Within transition-state theory on ωB97M-V//r²SCAN+rVV10, the reaction O-H* + Ta(NMe2)5 → O-Ta(NMe2)4* + HNMe2 (Ta(NMe2)5 = pentakis(dimethylamido)tantalum) on amorphous HfO2 film surface with an areal OH density of 6.7/nm² (10 Pa gas pressure, 1.19 nm² cell) (remark: not checked against measurements; a lower, reacted state exists; an upper limit; one patch of a glass that a learned potential made) is found to have an Arrhenius activation energy for product desorption into the gas phase at 250 °C of 0.74 eV and a base-10 logarithm of the product desorption rate constant in s⁻¹ at 250 °C of 11.4.